Calculated properties

formula; space group; system; functional; remark; result
HfZrO4; Pc; vacancy of O, polar orthorhombic phase, Hf and Zr in alternate (001) planes, charge +2, on the O site with 2 Hf at 2.04 to 2.14 Å and 1 Zr at 2.17 Å, atom: Hf with 6 O at 2.04 to 2.17 Å, 2.3 Å from the defect; PBEsol ΔSCF on r²SCAN geometries; "such values missed their lab check, which had only other elements; the frozen core may make Hf's shifts 10 to 20% too large"; Hf 4f core-level shift (CLS) referenced to the ideal bulk crystal 0.46 eV
amorphous InGaZnO4 generated with a cooling rate of 270 K/ps; -; "O atom (bonded to 3 In and 1 Zn; 2.96 Å from the defect) at an O vacancy holding one H (charge +1; as H on metal; the missing O was bonded to 1 In and 3 Zn; nearest metals Zn at 1.9 Å, Zn at 2.3 Å, In at 2.6 Å, Zn at 2.9 Å and Ga at 3.2 Å)"; r2SCAN; "such values missed their lab check; a learned potential made the glass; includes a lasting rearrangement of the glass"; "electric quadrupole coupling constant C_Q of the O-17 nucleus -2.05 MHz; quadrupolar asymmetry 0.64"
an adlayer of PF3 on Mo(110); -; 1.12 nm² cell; RPBE//rev-vdW-DF2; -; mean adsorption energy per adsorbate at 6.2 per nm² (negative values mean binding) -0.27 eV
silicon (100) surface (2×1) whose dimers each carry one hydrogen atom and one NH2 group, with all the groups on the same side of the row; -; "Cl atom (no bond to the surface; accepting 2 H bonds from N) of reacted HCl (split into Cl (with no bond to the surface) and H (on N)), surface coverage 0.85 nm⁻²"; HSE06 ΔSCF on r²SCAN+rVV10 geometries; other products may be lower; binding energy E_b of the chlorine 2p3/2 level with respect to the vacuum level of the surface without adsorbates (calibrated to one measured line) 201.14 eV